First-principles data

cubic MgTi₂O₄, +2% uniaxial strain along [001], other dimensions held by DFT-r2SCAN → average nearest-neighbor distance ⟨dNN⟩ 1.995 Å, distance from oxygen to the closest atom in its first coordination shell 1.971 Å, longest O–neighbour distance in the first coordination sphere 2.063 Å
Ga2Si2O7 (C2/m), on the lattice of Al2Si2O7 by DFT-r2SCAN → average nearest-neighbor distance ⟨dNN⟩ 1.656 Å, ⟨dNN⟩ (Ga site, 6-fold coordination) 1.968 Å
HfPtNiZn (F-43m), +2% biaxial strain in the (111) plane, other dimensions held by DFT-r2SCAN → average nearest-neighbor distance ⟨dNN⟩ 2.677 Å, distance from nickel to the closest atom in its first coordination shell 2.650 Å, longest Ni–neighbour distance in the first coordination sphere 2.757 Å
Cs₂K₂OBr₂ (#139), on the lattice of Cs2K2OI2 by DFT-HSE06 → average nearest-neighbor distance ⟨dNN⟩ 2.995 Å, ⟨dNN⟩ (Br site, 9-fold coordination) 3.839 Å
ordered GeS₀.₅Te₁.₅ (#8), on the lattice of Si2STe3 by r2SCAN+D3(BJ) → average nearest-neighbor distance ⟨dNN⟩ 2.415 Å, average distance from the Ge site to its first coordination shell 2.244 Å
Cs3RbTe2 (P-4m2), +1.5% biaxial strain in the (001) plane, other dimensions held by DFT-r2SCAN → average nearest-neighbor distance ⟨dNN⟩ 3.869 Å, distance from rubidium to the closest atom in its first coordination shell 3.848 Å, longest Rb–neighbour distance in the first coordination sphere 3.848 Å
Al4As3Bi (P-43m), on the lattice of Ga4As3Bi by DFT-r2SCAN → average nearest-neighbor distance ⟨dNN⟩ 2.511 Å, ⟨dNN⟩ (Al site, 4-fold coordination) 2.530 Å
Al₂B₂AsBi₃ (#5), on the lattice of Ga2B2AsBi3 by DFT-r2SCAN → average nearest-neighbor distance ⟨dNN⟩ 2.316 Å, ⟨dNN⟩ (Al site, 4-fold coordination) 2.664 Å
YCuAu₂ (#139), on the lattice of YPtAu2 by DFT-r2SCAN → average nearest-neighbor distance ⟨dNN⟩ 2.903 Å, ⟨dNN⟩ (Cu site, 12-fold coordination) 2.986 Å
TiZnIn₂ (#123), on the lattice of ScZnIn2 by DFT-r2SCAN → average nearest-neighbor distance ⟨dNN⟩ 3.051 Å, ⟨dNN⟩ (Ti site, 12-fold coordination) 3.060 Å
GdRu₂ (#227), on the lattice of GdFe2 by DFT-PBEsol → average nearest-neighbor distance ⟨dNN⟩ 2.664 Å, ⟨dNN⟩ (Ru site, 6-fold coordination) 2.519 Å
Ag₂ZnSnS₄ (#121), +1.5% biaxial strain in the (001) plane, other dimensions held by DFT-HSE06 → average nearest-neighbor distance ⟨dNN⟩ 2.451 Å, distance from silver to the closest atom in its first coordination shell 2.591 Å, longest Ag–neighbour distance in the first coordination sphere 2.591 Å
La2FeAlO6 (I4/m), +3% biaxial strain in the (001) plane, other dimensions held by DFT-HSE06 (remark: not the ground state) → average nearest-neighbor distance ⟨dNN⟩ 2.053 Å, distance from iron to the closest atom in its first coordination shell 1.985 Å, longest Fe–neighbour distance in the first coordination sphere 2.069 Å
palmierite-type Ba₃Nb₂O₈, -2.4% biaxial strain in the (0001) plane, other dimensions held by DFT-r2SCAN → average nearest-neighbor distance ⟨dNN⟩ 2.019 Å, distance from niobium to the closest atom in its first coordination shell 1.838 Å, longest Nb–neighbour distance in the first coordination sphere 1.842 Å
V₆Zn₂C (#71), on the lattice of V6Al2C by DFT-PBEsol → average nearest-neighbor distance ⟨dNN⟩ 2.154 Å, ⟨dNN⟩ (Zn site, 12-fold coordination) 2.740 Å
ordered Mg₀.₂Hg₀.₈S₀.₈Se₀.₂ (#160), +1.6% biaxial strain in the (0001) plane, other dimensions held by DFT-r2SCAN → average nearest-neighbor distance ⟨dNN⟩ 2.569 Å, distance from magnesium to the closest atom in its first coordination shell 2.471 Å, longest Mg–neighbour distance in the first coordination sphere 2.590 Å
Ba4SbCl5 (Immm), on the lattice of Ba4AsCl5 by DFT-r2SCAN → average nearest-neighbor distance ⟨dNN⟩ 3.145 Å, ⟨dNN⟩ (Sb site, 6-fold coordination) 3.353 Å
Ge₃C (#166), +2.4% biaxial strain in the (0001) plane, other dimensions held by DFT-r2SCAN → average nearest-neighbor distance ⟨dNN⟩ 2.149 Å, distance from carbon to the closest atom in its first coordination shell 2.000 Å, longest C–neighbour distance in the first coordination sphere 2.233 Å
La₂PtNiZn₄ (#38), on the lattice of La2PtAuZn4 by DFT-r2SCAN → average nearest-neighbor distance ⟨dNN⟩ 2.619 Å, ⟨dNN⟩ (Ni site, 9-fold coordination) 2.776 Å
MgBi₂HfO₆ (#146), +4.5% shear strain between [11-20] and [0001] by DFT-HSE06 → average nearest-neighbor distance ⟨dNN⟩ 2.068 Å, distance from oxygen to the closest atom in its first coordination shell 2.014 Å, longest O–neighbour distance in the first coordination sphere 2.704 Å
Mg₂YNbO₆ (#146), on the lattice of Mg2ScNbO6 by DFT-r2SCAN → average nearest-neighbor distance ⟨dNN⟩ 1.975 Å, ⟨dNN⟩ (Y site, 6-fold coordination) 2.253 Å
Ti3Ni2Ga (P4/mmm), on the lattice of Sc3Ni2Ga by DFT-r2SCAN → average nearest-neighbor distance ⟨dNN⟩ 2.742 Å, average distance from the Ti site to its first coordination shell 2.935 Å
SrAlGaB₂O₇ (#146), +3% biaxial strain in the (0001) plane, other dimensions held by DFT-HSE06 → average nearest-neighbor distance ⟨dNN⟩ 1.567 Å, distance from boron to the closest atom in its first coordination shell 1.381 Å, longest B–neighbour distance in the first coordination sphere 1.382 Å
AgAuI₂ (#194), on the lattice of KAuI2 by DFT-r2SCAN → average nearest-neighbor distance ⟨dNN⟩ 2.838 Å, ⟨dNN⟩ (Ag site, 6-fold coordination) 3.542 Å